| Crystal | Space group | Case | Functional | Calculated widest gap near the Fermi level [eV] | Calculated gap between filled and empty levels [eV] | Net spin moment of the cell [μB] |
|---|---|---|---|---|---|---|
| ordered Sr1.25Ca0.75Si | Pm | neutral vacant Sr site (site 1 of 5), periodic cell with 24 atoms | HSE06 | 0.652 | 0.000 | 2 |